Simulation summary

F/Si(100)-(2×1) with F-Si-Si-F dimers, etch step (*Si)2(*SiF)Si• + SF4(g) → (*Si)2(*SiF)SiF + SF3(g) (the dangling bond taking F from SF4), 1.18 nm² slab model by r2SCAN+rVV10 (remark: not checked against measurements; a structure isn't fully relaxed) → E_rxn (non-interacting products minus non-interacting reactants) -1.63 eV, desorption energy of the gas-phase product 0.20 eV
Sr/Ge co-substituted wurtzite AlN with cation-site fractions of 25% Sr and 25% Ge, stress-free, Al24Sr12Ge12N48 SQS supercell, one configuration, monodomain by DFT (LDA) (remark: the same calculation in r2SCAN+rVV10 missed its lab check) → d33 piezoelectric coefficient 5.6 pm/V, d31 piezoelectric coefficient -2.6 pm/V, d15 piezoelectric coefficient -4.3 pm/V, clamped-film piezoelectric coefficient d33,f along c 3.74 pm/V
gas-phase abstraction Pt(MeCp)(CH3)3 + O → Pt(MeCp)(CH2)(CH3)2 + OH by transition-state theory with Eckart tunneling on ωB97M-V//ωB97X-D3(BJ) (remark: not checked against measurements) → base-10 logarithm of the high-pressure-limit probability of reaction per collision at 100 °C -3.4, base-10 logarithm of the high-pressure-limit probability of reaction per collision at 200 °C -3.4, base-10 logarithm of the high-pressure-limit probability of reaction per collision at 300 °C -3.3, base-10 logarithm of the high-pressure-limit probability of reaction per collision at 400 °C -3.3
amorphous oxide of In and Zn in the atomic ratio 1:3, O atom (bonded to 2 In and 2 Zn; 3.28 Å from the defect) at an O vacancy with one H 4.1 Å away (charge -1; as H on metal; the missing O was bonded to 1 In and 3 Zn; the metals nearest to the vacant site are In at 1.4 Å, Zn at 1.8 Å, Zn at 2.1 Å, Zn at 2.7 Å and Zn at 3.3 Å) by LAK on r2SCAN geometries (remark: such values missed their lab check; a learned potential made the glass; it may ionize in a larger cell; metals trap two of the electrons, and in HSE06 such forms are almost never as stable as charge +1; the sign means little, as η is near 1) → NQCC C_Q for ¹⁷O 2.31 MHz
unmodified iridium (111), ordered monolayer of the sulfonic acid C6H6O3S (R-SO3H → RSO3* + ½ H2, R = phenyl), 4.49 molecules/nm², 2 per cell by r2SCAN+rVV10 on rev-vdW-DF2 geometries (remark: this kind of calculation missed its lab check; such changes were mostly too negative) → WF shift vs. uncoated substrate -3.40 eV
monoclinic arsenic triselenide, Mn interstitial, using elemental reference phases for the atomic chemical potentials by rev-vdW-DF2 with HSE06 band edges (remark: a lower state may be missing; not checked against measurements) → formation energy (EF = Eg/2) 0.24 eV, favoured charge state with the Fermi energy at the middle of the band gap 2 e
SiGe (F-43m) with S on 3.12% of the Ge sites (7.3×10²⁰ cm⁻³), ordered alloy, periodic array of neutral dopants, at the undoped r2SCAN lattice, site symmetry -43m, no spin-orbit coupling by HSE06 on r2SCAN geometries (remark: not checked against measurements; another form is close in energy, and other methods may prefer it; its carriers are neither clearly free nor bound) → ΔEV on doping (host-core aligned) -0.099 eV, Bloch spectral weight of the VB edge 96 %, S contribution to the valence band maximum 1.4 %
HfF4(-111), reaction Hf(Me2amd)* + F* + H(Me2amd)(g) → Hf(Me2amd)2* + HF(g) (Me2amd = N,N'-dimethylacetamidinate) at a top Hf atom (originally bonded to 6 F), A = 1.78 nm² per surface cell by rev-vdW-DF2//r2SCAN+rVV10 (remark: not checked against measurements) → ligand-uptake reaction energy 0.08 eV
bare θ-TaN(0001), ending in Ta, ordered monolayer of the phosphonic acid C4H11O3P (R-PO(OH)2 → RPO3H* + ½ H2, R = butyl), 4.48 molecules per nm², 1 per cell by r2SCAN+rVV10 on rev-vdW-DF2 geometries (remark: not checked against measurements; the uncoated surface has a lower, rebuilt form) → reaction energy per molecule relative to the uncoated surface and gas-phase molecules (negative = favorable) -3.53 eV
monoclinic zirconia, defect pair of substitutional N on the O site and substitutional Sc on the Zr site, C1-symmetric defect at the 3-fold O site, q = +4 by DFT (r2SCAN) (remark: the structure may be metastable in r2SCAN) → ⟨d(N–O)⟩ (defect N, 2 neighbors, 72-site cell, 1 k-point) 1.397 Å, total magnetic moment (spin contribution) 0 μ_B
the transition state of the gas-phase oxidative addition Rh(C2H4)(acac) + N2H4 → Rh(C2H4)(acac)(NH2)2, singlet path; acac: acetylacetonate by ωB97X-D3(BJ) (remark: spin-contaminated) → d(N–N) of the breaking bond 1.90 Å, Mayer bond index of the cleaving N–N bond 0.59, Rh-N distance of the shorter forming bond 1.98 Å, MBO(Rh-N), shorter forming bond 0.69, Rh-N distance of the longer forming bond 2.24 Å, Mayer bond order of the longer nascent Rh–N bond 0.50
amorphous oxide of In and Zn in the atomic ratio 5:1, O atom (neighbours In at 2.17 Å (which has 6 O), In at 2.19 Å (5 O), In at 2.25 Å (5 O), In at 2.41 Å (6 O); 1.79 Å from the defect) at an O vacancy (charge +2; the missing O was bonded to 4 In; nearest metals In at 2.1 Å, In at 2.2 Å, In at 2.3 Å, In at 2.3 Å and In at 3.4 Å), spectral broadening 1 eV, measured ZnO peak used as the energy calibration standard by LAK with a full core hole on r2SCAN geometries (remark: not checked against measurements; a learned potential made the glass; includes a lasting rearrangement of the glass) → O K-edge XANES peak height (absolute cross section, peak 1 of 2) 1.20 Mb, peak absorption cross section at the oxygen K edge (2nd peak out of 2) 0.68 Mb
SiH3Cl* → SiH3* + Cl* step on Si-terminated TaSi2(10-12) at a CH3 precoverage of 7.9 nm⁻², lateral cell area: 1.53 nm² by harmonic transition-state theory on rev-vdW-DF2 (remark: this method missed its lab check on clean surfaces' barriers; the surface itself rearranges; the layer has a lower arrangement that the search missed; the barrier may be far too high, as the path may not begin at the reactant's lowest pose; the saddle has no imaginary mode on a rigid slab; further bonds break past the saddle) → log10 of the reverse rate constant in s⁻¹ at 300 °C, per site at unit coverages -1.7
the reaction CH3NH* → CH2NH* + H* on Si-terminated HfSi(210) (axes b < c < a) by rev-vdW-DF2 → carbon-hydrogen distance in the activated complex (bond being broken) 1.74 Å, rigid-slab imaginary frequency at the first-order saddle point, given as a positive number 652 cm^-1, q_ads(TS), net Bader charge -0.70 e, zero-point energy correction to the forward activation energy -0.20 eV
gaseous SnEt2Cl2, name: dichlorodiethyltin by G0W0@ωB97X-D3(BJ)//ωB97X-D3(BJ) (remark: not checked against measurements) → ionization energy of occupied level 14, counted from the highest, degenerate levels grouped 20.7 eV, ionization energy of occupied level 15, counted from the highest, degenerate levels grouped 24.1 eV, ionization energy of occupied level 16, counted from the highest, degenerate levels grouped 24.4 eV, ionization energy of occupied level 17, counted from the highest, degenerate levels grouped 24.7 eV
gallium nitride, defect pair of substitutional Ca on the Ga site and substitutional Ge on the Ga site, ground-state structure at each charge state q by HSEsol (remark: not checked against measurements) → lowest principal value of the defect elastic dipole, q = +1, Fermi energy at the valence-band maximum (expansion positive) 9.0 eV, intermediate principal component of the defect elastic dipole in charge state +1, Fermi energy at the valence-band maximum, positive for a defect that expands the host 14.5 eV, maximum eigenvalue of the elastic dipole tensor Pij for q = +1 and EF = E_VBM (positive = expansive) 14.8 eV
O interstitial near the interfaces of HfO2 on SiO2 on Si(001), 2.7 Å into the amorphous SiO2 from interface 2, the first interface of SiO2 with HfO2, bonded to 2 Si at charge -1, bonded to 2 Si at charge -2 by hybrid DFT (HSE06) (remark: one site in one model; its rebonding leaves an atom further out short of a bond) → net magnetic moment (spin only) in charge state -2 0.00 μ_B, nearest-neighbor distance of the O atom, to Si, charge state -2 1.597 Å, IAO partial charge on O (charge state -2) -0.93 e
rutile germanium dioxide (space group P42/mnm), Br interstitial, lowest-energy structure on the migration pathway by DFT (PBEsol) (remark: not checked against measurements) → lowest principal value of the defect elastic dipole, q = +1, Fermi energy at the valence-band maximum (expansion positive) 28.2 eV, intermediate principal component of the defect elastic dipole in charge state +1, Fermi energy at the valence-band maximum, positive for a defect that expands the host 37.7 eV, maximum eigenvalue of the elastic dipole tensor Pij for q = +1 and EF = E_VBM (positive = expansive) 42.4 eV
F-terminated m-ZrO2(-111) (18.0 F nm⁻²), top Zr atom (originally bonded to 6 F; already out on the surface, 6.4 Å from its lattice site) carrying 3 SCH3 (the surface has 3 F fewer), rebuilt surface geometry, in-plane cell area 1.33 nm² by r2SCAN+rVV10 (remark: a state may be metastable; includes a rearrangement of the surface; the surface has many rebuilt forms, and lower ones may exist; the surface is metastable, as it has a lower form) → atoms-in-molecules (AIM) Bader charge of Zr 2.45 e, Σq_Bader over the ligands -1.33 e, outward movement of the Zr atom -0.17 Å, shortest Zr–surface bond length 2.22 Å, number of remaining Zr–surface bonds 2
polar Pca2₁ phase of ZrO2 with 6.25 cat.% La and compensating vacancies on 1.56% of O sites, (001) epitaxial film, biaxial strain of -2%, alloy modelled by one Zr30La2O63 SQS, spatially uniform switching by oxygen transit through the metal planes, via Pbcm by r2SCAN+rVV10 (remark: this method missed its lab check; real films switch at far lower fields) → forward intrinsic coercive field (maximum-slope estimate from the switching path) 15.3 MV/cm, intrinsic Ec from the steepest slope of the path (backward) 13.3 MV/cm
Zn/Ge co-doped rocksalt AlN with 4.17% Zn and 4.17% Ge on the cation sites, unstressed, disorder represented by a single Al44Zn2Ge2N48 quasirandom cell by DFT (PBEsol) (remark: not checked against measurements) → a 4.064 Å
N-doped tetragonal (P42/nmc) Hf0.5Zr0.5O2 with N on 3.12% of anion sites and charge-compensating O vacancies on 1.56% of O sites, epitaxially strained to the (001) plane of the polar phase at -2% biaxial strain, in its own lowest-energy orientation, single Hf16Zr16O61N2 SQS by r2SCAN+rVV10 (remark: the tetragonal cell is distorted, and is tetragonal only on average) → density (ρ) 8.475 g/cm³, effective infrared-active mode frequency 233 cm^-1
clean wurtzite ZnO(10-10), surface Zn atom (bonded to 3 O, and to N of the adsorbate; level with the adsorbate-free surface's top heavy atom; one of 2 alike) beside the adsorbed product of the step Zr(NMe2)4 → Zr(NMe2)3* + NMe2*, adsorbed at an areal density of 0.75/nm² by r2SCAN ΔSCF on r2SCAN+rVV10 geometries (remark: its lab check passed, but had no case like this; its calibration, in a metal, may not carry over; the product may have lower forms) → binding energy Eb of the zinc 2p3/2 level with respect to the vacuum level of the surface without adsorbates (calibrated to one measured line) 1026.64 eV
rhombohedral BaTiO3 (space group R3m), Ta on Ba's site by DFT (r2SCAN) (remark: the spin is unsure) → number of unpaired spins in charge state +3 0.0, number of unpaired spins in charge state +2 1
CH3CH* → CH3C* + H* on Rh(100) by rev-vdW-DF2 (remark: not checked against measurements) → reaction energy at infinite separation of the adsorbed species -0.81 eV
bare CoSi2(111), ending in a Si-Co-Si trilayer, ordered monolayer of the amine C4H11N (R-NH2 → RNH2*, R = butyl), 4.1 molecules/nm², 2 per cell by BEEF-vdW on rev-vdW-DF2 geometries (remark: not checked against measurements) → substrate work function before coating 5.37 eV
Si dangling bond with back-bonds to two Si and one Ge near the interface between SiO2 and Si0.5Ge0.5(001) pseudomorphic to Si, 0.8 Å into the Si0.5Ge0.5 from interface 2, total charge 0, reaction: Si• + HCl → Si-Cl + H by DFT (r2SCAN) (remark: one path at one site in one model; the released atom ends up bonded, not free; not checked against measurements) → reaction energy ΔEr (EFS − EIS) -0.99 eV
zirconium disilicide (space group Cmcm), C bound to the Si vacancy, energetically most favorable Si site, C adjacent to 2 Si by DFT (r2SCAN) (remark: not checked against measurements) → interstitial C–vacancy binding energy without zero-point correction (positive = attractive) 1.54 eV, binding energy Eb between the vacancy and the C interstitial (zero-point vibrations included, positive if binding is favourable) 1.59 eV
the aqueous cleavage of the Mo-O bond of MoO2(OH)-OMoO2OH (a cluster model of MoO3) by acid hydrolysis with H3O⁺, no further explicit waters, etchant at 1 mol/L, hydrolysis by LC-ωPBE-D3(BJ)/SMD//B3LYP-D4 (remark: this method missed its lab check; the change with temperature is unreliable; rough, as its top isn't a saddle; the metal has fewer neighbors than in many solids, so may react far more easily than its film; the metal may hold too few waters; with so few waters the barrier may be far off; ωB97M-V's barriers on metals are below measured ones; forms with a further bridge, which can be much lower, were left out) → base-10 logarithm of the per-bond Eyring rate in s⁻¹ at 80 °C and an etchant concentration of 1 mol L⁻¹ 5.8, base-10 logarithm of the per-bond Eyring rate in s⁻¹ at 160 °C and an etchant concentration of 1 mol L⁻¹ 5.8
wurtzite CdSe (P63mc) with I on 6.25% of the Se sites (1.1×10²¹ cm⁻³), periodic array of neutral dopants, at the undoped r2SCAN+rVV10 lattice, no spin-orbit coupling by TASK on r2SCAN geometries (remark: the same calculation in HSE06 missed its lab check) → absorption-edge blueshift of the pristine host in the rigid-band approximation (RBA) at equivalent electron doping 1.403 eV, rigid-band electron optical effective mass of the undoped host at equal carrier density 0.474 m_e, unscreened plasma energy of the undoped host in the rigid-band approximation at the same electron concentration 1.79 eV
gas-phase dissociative ionization e⁻ + Mo(CO)5(py) → Mo(CO)4(py)⁺ + CO + 2 e⁻, py: pyridine by B2GP-PLYP-D3(BJ)//ωB97X-D3(BJ) (remark: not checked against measurements) → 0 K thermochemical limit for the reaction 8.91 eV
hexagonal lanthanum oxide (space group P-3m1), substitutional Sc on the La site, Q = -1, S = 1/2, point group ~Cs by hybrid DFT (HSE06) (remark: the cell is far too small for this state) → N↑ − N↓ summed over all La atoms 0.51 electrons, N↑ − N↓ summed over all O atoms 0.48 electrons, N↑ − N↓ summed over all Sc atoms 0.01 electrons